First-principles data

transition-state theory on optB88-vdW//r2SCAN+rVV10 gives the reaction Hf(NO3)4 → Hf(NO3)4* (between the inhibitors) at a full inhibitor layer of (dimethylamino)trimethylsilane (bound by SiMe3(NMe2) → SiC5H14N* + ½ H2; 1.9 per nm²) on clean Ru(0001) surface (supercell area 1.57 nm², p_gas = 10 Pa) (remark: not checked against measurements; from a constrained structure, not a true saddle; other bonds change too; the adsorbed precursor is ionized, so this holds only at about one per cell; the inhibitors move aside, over an unknown barrier; the top may be a constrained point on the way into the layer; with estimated vibrations) a log10(r_net / s⁻¹) per site at 150 °C, competing reactions neglected of 4.1, a log10(r_net / s⁻¹) per site at 250 °C, competing reactions neglected of 4.0 and a log10(r_net / s⁻¹) per site at 350 °C, competing reactions neglected of 4.0. transition-state theory on ωB97M-V//r2SCAN+rVV10 gives the reaction [C7H5O2]* + HfCl4 → Cl* + [C7H5O2]HfCl3 at a full inhibitor layer of benzoic acid (bound by PhCOOH + NH2* → C7H5O2* + NH3; 4.3 per nm²) on a-Si3N4 with 4.3 NH2/nm² and 4.3 NH/nm² (supercell area 1.16 nm², p_gas = 10 Pa) (remark: not checked against measurements; a higher saddle may lie on the way; its edge-sharing tetrahedra may be unusually reactive; one patch of a glass that a learned potential made; the slab has a lower form; with estimated vibrations) a log10(r_net / s⁻¹) per site at 150 °C, competing reactions neglected of -26.3, a log10(r_net / s⁻¹) per site at 250 °C, competing reactions neglected of -21.6 and a log10(r_net / s⁻¹) per site at 350 °C, competing reactions neglected of -18.4. transition-state theory on r2SCAN+rVV10 gives the reaction SiMe(NMe2)3 → C7H20N3Si* + H* (by C-H scission; SiMe(NMe2)3 = tris(dimethylamino)(methyl)silane) on clean Cu(111) surface (supercell area 0.88 nm², p_gas = 10 Pa) (remark: this method missed its lab check on sticking probabilities; assumes that the H is carried off) a log10(r_net / s⁻¹) per site at 150 °C, competing reactions neglected of 0.3, a log10(r_net / s⁻¹) per site at 250 °C, competing reactions neglected of -0.1, a log10(r_net / s⁻¹) per site at 350 °C, competing reactions neglected of -0.3 and a log10(r_net / s⁻¹) per site at 450 °C, competing reactions neglected of -0.5. transition-state theory on HSE06-D3(BJ)//r2SCAN+rVV10 gives the reaction O-H* + Mo(PhEt)2 → O-Mo(PhEt)(PhEt·H)* (Mo(PhEt)2 = bis(ethylbenzene)molybdenum) at a full inhibitor layer of bis(dimethylamino)dimethylsilane (bound by SiMe2(NMe2)2 + H* → SiC4H12N* + C2H7N; 1.8 per nm²) on OH-terminated amorphous Al2O3 (7.2 OH nm⁻²) (supercell area 1.11 nm², p_gas = 10 Pa) (remark: not checked against measurements; a spectator ligand has slipped on or left its metal; an unconfirmed saddle; crowded by its periodic images; one patch of a glass that a learned potential made; the product can fall back, so it assumes a further step that takes 1 s; the slab has a lower form; with estimated vibrations) a log10(r_net / s⁻¹) per site at 150 °C, competing reactions neglected of -32.7, a log10(r_net / s⁻¹) per site at 250 °C, competing reactions neglected of -29.5 and a log10(r_net / s⁻¹) per site at 350 °C, competing reactions neglected of -27.4. transition-state theory on r2SCAN+rVV10 gives the reaction OH* + MeSO3H → O3SMe* + H2O (MeSO3H = methanesulfonic acid) on methyl-terminated amorphous SiO2 with residual OH (2.8 Si-CH3 and 1.4 OH per nm²), a model of SiOCH (supercell area 1.45 nm², p_gas = 10 Pa) (remark: this method missed its lab check on sticking probabilities; a higher saddle may lie on the way; a lower path may exist; one patch of a glass that a learned potential made; the saddle covers only part of the step; the slab may have a lower form) a log10(r_net / s⁻¹) per site at 150 °C, competing reactions neglected of -1.6, a log10(r_net / s⁻¹) per site at 250 °C, competing reactions neglected of -1.6, a log10(r_net / s⁻¹) per site at 350 °C, competing reactions neglected of -1.5 and a log10(r_net / s⁻¹) per site at 450 °C, competing reactions neglected of -1.5. transition-state theory on r2SCAN+rVV10 predicts that the reaction [C4H9S]* + SiH2(NEt2)2 → NEt2* + [C4H9S]SiH2(NEt2) (SiH2(NEt2)2 = bis(diethylamino)silane) at a full inhibitor layer of butanethiol (bound by BuSH → C4H9S* + ½ H2; 5.9 per nm²), less one molecule per cell, on clean Mo(110) surface (supercell area 1.54 nm², p_gas = 10 Pa) (remark: not checked against measurements; from a constrained structure, not a true saddle; the final products' energy is unknown; with estimated vibrations) has a log10(r_net / s⁻¹) per site at 150 °C, competing reactions neglected of -56.8, a log10(r_net / s⁻¹) per site at 250 °C, competing reactions neglected of -46.6 and a log10(r_net / s⁻¹) per site at 350 °C, competing reactions neglected of -39.6. transition-state theory on rev-vdW-DF2//r2SCAN+rVV10 predicts that the reaction O-H* + RuO4 → O* and (RuO4·H)* on native copper oxide modeled as Cu2O(100) with 5.6 bridging OH nm⁻² (supercell area 1.43 nm², p_gas = 10 Pa) (remark: this method missed its lab check on sticking probabilities; an electron probably moves on adsorption; its electronic state is in doubt; the product can fall back, so it assumes a further step that takes 1 s) has a log10(r_net / s⁻¹) per site at 150 °C, competing reactions neglected of -8.5, a log10(r_net / s⁻¹) per site at 250 °C, competing reactions neglected of -7.1, a log10(r_net / s⁻¹) per site at 350 °C, competing reactions neglected of -6.6 and a log10(r_net / s⁻¹) per site at 450 °C, competing reactions neglected of -7.3. transition-state theory on rev-vdW-DF2//r2SCAN+rVV10 gives the reaction C6H5S* + H* → PhSH at a full inhibitor layer of benzenethiol (bound by PhSH + OH* → C6H5S* + H2O; 4.2 per nm²) on OH-terminated amorphous HfO2 (6.7 OH nm⁻²) (supercell area of 1.19 nm²) (remark: r2SCAN+rVV10 missed its lab check on layers' densities and losses; one patch of a glass that a learned potential made; the loss may only thin the layer) a log10(r_net / s⁻¹) per site at 150 °C, competing reactions neglected of 5.5, a log10(r_net / s⁻¹) per site at 250 °C, competing reactions neglected of 7.9, a log10(r_net / s⁻¹) per site at 350 °C, competing reactions neglected of 9.4 and a log10(r_net / s⁻¹) per site at 450 °C, competing reactions neglected of 10.4. transition-state theory on rev-vdW-DF2//r2SCAN+rVV10 predicts that the reaction [C4H11O3P]* + Mo(CO)6 → [C4H11O3P]Mo(CO)5* + CO at a full inhibitor layer of butylphosphonic acid (bound by BuPO3H2 → PC4H10O3* + ½ H2; 5.4 per nm²) on clean W(110) surface (supercell area 1.48 nm², p_gas = 10 Pa) (remark: not checked against measurements; from a constrained structure, not a true saddle; the final products' energy is unknown; with estimated vibrations) has a log10(r_net / s⁻¹) per site at 150 °C, competing reactions neglected of -64.0, a log10(r_net / s⁻¹) per site at 250 °C, competing reactions neglected of -52.3 and a log10(r_net / s⁻¹) per site at 350 °C, competing reactions neglected of -44.3. transition-state theory on optB88-vdW//r2SCAN+rVV10 gives the reaction N-H* + RuO4 → N* and (RuO4·H)* on NH-functionalized TiN(111) with all sites of the next N plane taken by NH (supercell area 0.93 nm², p_gas = 10 Pa) (remark: r2SCAN+rVV10 missed its lab check on sticking probabilities; a structure isn't fully relaxed; includes a rearrangement of the surface; the product can fall back, so it assumes a further step that takes 1 s) a log10(r_net / s⁻¹) per site at 150 °C, competing reactions neglected of 0.3, a log10(r_net / s⁻¹) per site at 250 °C, competing reactions neglected of 0.4, a log10(r_net / s⁻¹) per site at 350 °C, competing reactions neglected of 0.4 and a log10(r_net / s⁻¹) per site at 450 °C, competing reactions neglected of 0.5.